Q: What does SevenNet-l3i5 (machine-learned potential) give for La3AlGa2O9 in P-3m1 (remark: doubtful: the cell and its end members may not have kept one structure)?
A: The mixing energy relative to LaAlO3 and LaGaO3 in the Pm-3m structure is 0.558 meV atom⁻¹.